Crystal	Space group	Case	Functional	Remark	Result
MgO	-	Sc replacing Mg paired with the O vacancy, charge 0, spin 1/2, about C2v symmetry, nucleus: Mg with 5 O at 2.07 to 2.13 Å, 2.94 Å from the atom with the most spin, mean of 2 alike	DD-PBE0 on HSE06 geometries	the isotropic part lacks core polarization	isotropic ²⁵Mg hyperfine coupling a 2.36 MHz; axial ²⁵Mg hyperfine coupling b (A∥ = a + 2b) 0.23 MHz
amorphous multicomponent oxide with In, Ga and Zn cations in a mole ratio of 1:3:6	-	O atom (bonded to 2 Ga and 1 Zn; 3.83 Å from the defect) at interstitial H (charge -1; as H on metal; nearest metals Zn at 1.6 Å, Zn at 1.8 Å, Zn at 2.6 Å, Ga at 2.9 Å and Ga at 3.4 Å)	HSE06 on r²SCAN geometries	such values missed their lab check; a learned potential made the glass; usually not the lowest form at this charge; includes a lasting rearrangement of the glass	quadrupole coupling C_Q of ¹⁷O 6.16 MHz
bixbyite-phase Y2O3 (111) surface after fluorination (3.1 × 10¹⁴ bridging F atoms/cm²)	-	C atom (in C5HF6O2; bonded to H and 2 C) of reacted hexafluoroacetylacetone (enol) (split into C5HF6O2 (on Y) and H (on O)), surface concentration Γ = 0.52 nm⁻²	PBEsol ΔSCF on r²SCAN+rVV10 geometries	not checked against measurements; other products may be lower; less sure, as electrons probably drifted into a level that the hole pulls down	core-level C 1s binding-energy shift (relative to C bonded to H and 2 C in gaseous Hhfac) -1.89 eV
Ge(111) surface with F termination	-	reaction H(g) + F* → HF(g) (abstraction by a radical) at a surface Ge atom, 1.25 nm² simulation cell	HSE06-D3(BJ)//r²SCAN+rVV10	r2SCAN+rVV10 missed its lab check on barriers	activation barrier (from the adsorbed state) 0.43 eV; transition-state energy (relative to the separated reactants) 0.41 eV; reverse barrier (from the adsorbed products) 2.20 eV; overall barrier (largest rise from any state to a later one, desorption included) 0.43 eV
S/W(110) with 14.2 S atoms nm⁻² adsorbed on the originally clean surface	-	reaction S(g) → S(surface), in-plane supercell area: 0.85 nm2	r²SCAN+rVV10	this method missed its lab check; a rebuilt layer, which a real surface needn't reach	mean reaction energy (from zero up to this coverage) -5.06 eV
an adatom of Cl on free-standing monolayer WS2 (2H) under 2% biaxial compression	-	-	r²SCAN+rVV10 + spin-orbit coupling	such values missed their lab check	transition level above valence band (+1/0) -0.30 eV; transition level below conduction band (+1/0) 2.06 eV; transition level relative to the vacuum level (+1/0) -5.95 eV; transition level above valence band (0/-1) 0.82 eV; transition level below conduction band (0/-1) 0.95 eV; transition level relative to the vacuum level (0/-1) -4.84 eV
CH2CCH2* → CH2CCH* + H* on the Mo/Si-terminated (110) surface of tetragonal MoSi2	-	-	harmonic transition-state theory on optB88-vdW//rev-vdW-DF2	the same calculation in rev-vdW-DF2 missed its lab check on barriers	log10 of the forward rate constant in s⁻¹ (200 °C) 7.9; log10 of the forward rate constant in s⁻¹ (300 °C) 8.9; log10 of the forward rate constant in s⁻¹ (400 °C) 9.6; log10 of the backward rate constant in s⁻¹ (300 °C, per site at unit coverages) 8.8; log10 of the reaction probability per collision from the gas (300 °C) 0.0
Ru	P63/mmc	randomly placed Sb atoms on Ru sites, 3.1 per 100 lattice sites, atoms at rest, averaged over directions	PBEsol + Kubo-Greenwood	-	residual resistivity 26.9 μΩ cm; residual resistivity per defect concentration 8.6 μΩ cm per % of sites